At the DFT-PBEsol level, Zr replacing La in La1 O1 P1 Ti1 (#129) (1 of 8 replaced) shows a substitution energy E_sub of 1.00 eV.
At the DFT-PBEsol level, the (010) surface plane of CaScCuSe3 (calcium scandium copper selenide) (#11) (film thickness 7.7 Å) shows a CBM depth below vacuum of 3.67 eV.
At the DFT-PBEsol level, the (100) surface plane of Co2NiCu intermetallic (#119) (film thickness 5.3 Å) shows a near-Fermi-level density of states (DOS, window half-width ≈ 0.2 eV) of 1.270 states/eV per atom and a largest on-site spin moment of 1.888 μB.
At the DFT-r2SCAN level, a neutral Sn-on-Y antisite in La2Y2Sn2O (lanthanum yttrium tin oxide) (#139) (calculated in a cell of 35 atoms) shows a near-Fermi-level density of states (DOS, window half-width ≈ 0.4 eV) of 0.718 states/eV per atom.
According to DFT-HSE06, a neutral Ni vacancy (10-fold site) in YCo4Ni8 (C2/m) (26-atom cell) has a near-Fermi-level density of states (DOS, window half-width ≈ 0.4 eV) of 0.247 states/eV per atom, a spin polarization ratio near the Fermi energy of -1.72 %, a net spin magnetization integrated over the cell of 26.2 μB and a largest on-site spin moment of 2.178 μB.
At the SevenNet-l3i5 (machine-learned potential) level, a neutral Hf vacancy in HfZrSnN (P-6m2) (32-atom cell, from the pure elements) shows a defect formation energy of 2.54 eV.
According to DFT-r2SCAN, the (11-20) surface of MnFe2Ni (R-3m) (7.3 Å film) (remark: doubtful) has a surface energy of 2.04 J m⁻².
At the DFT-r2SCAN level, TaPt intermetallic (#51) shows an E_form of -0.66 eV/atom.